Task: estimate the r2SCAN result for substitutional Si on the Co sublattice at the B20 CoSi(001)/Ti(0001) coincidence interface (area per antisite 1.15 nm², commensurate at 6:15 surface cells, twist angle of 0°, in-plane strains of 3.4% and -0.5% in Ti) (remark: this method missed its lab check; an idealized interface, with no sites tried inside the Ti; the partner has distorted; r2SCAN probably overstates its magnetism; a lower, rearranged form isn't counted; may not be fully relaxed; the host has moments that may be an artifact; the interface was relaxed in a higher electronic state; the conductor would break within itself first).
Answer: Rice–Wang change in ideal work of separation per antisite atom, antisite on the Ti fracture surface (negative if embrittling) -1.02 eV and change in the work of separation per area (antisite atom on the Ti fracture surface) -0.14 J/m²

Q: What does PBEsol give for Ni on a Si site at the Si-terminated NiSi2(111)/N-terminated TiN(111) coincidence interface (interface area per antisite atom 0.88 nm², commensurate at 7:12 surface cells, 10.9° twist, TiN strains -2.8% / -2.8%) (remark: the same calculation in r2SCAN missed its lab check; an idealized interface, with no sites tried inside the TiN; the conductor would break within itself first; the fracture surfaces are metastable)?
A: The ΔW_sep per antisite (Rice–Wang), antisite on the NiSi2 fracture surface, negative if embrittling is -0.69 eV.